Simulation summary

According to G0W0@r2SCAN, iron(III) oxyfluoride (FeOF) (Pmn21) (start: r²SCAN) has a band gap by G0W0 from r2SCAN of 3.00 eV, a least direct gap within one spin by G0W0 from r2SCAN of 3.07 eV, a splitting of the conduction edge between the spins by G0W0 from r2SCAN of 0.00 eV and a splitting of the valence edge between the spins by G0W0 from r2SCAN of 0.00 eV.

According to G0W0@r2SCAN, Rb2KFeF6 (Fm-3m) (start: r²SCAN) has a band gap by G0W0 from r2SCAN of 6.70 eV, a least direct gap within one spin by G0W0 from r2SCAN of 8.49 eV, a splitting of the conduction edge between the spins by G0W0 from r2SCAN of 1.65 eV and a splitting of the valence edge between the spins by G0W0 from r2SCAN of 2.03 eV.

At the G0W0@r2SCAN level, C2 Mg1 Mn1 O6 (R-3) (start: r²SCAN) shows a band gap by G0W0 from r2SCAN of 7.02 eV, a least direct gap within one spin by G0W0 from r2SCAN of 7.07 eV, a splitting of the conduction edge between the spins by G0W0 from r2SCAN of 0.00 eV and a splitting of the valence edge between the spins by G0W0 from r2SCAN of 0.00 eV.

According to G0W0@r2SCAN, Ca1 Fe2 O4 Sr1 (I4/mmm) (start: r²SCAN) has a band gap by G0W0 from r2SCAN of 1.07 eV, a least direct gap within one spin by G0W0 from r2SCAN of 1.31 eV, a splitting of the conduction edge between the spins by G0W0 from r2SCAN of 0.00 eV and a splitting of the valence edge between the spins by G0W0 from r2SCAN of 0.00 eV.